Simulation summary

CaMg6Lu in P-6m2 | PBEsol | enthalpy of formation -0.03 eV per atom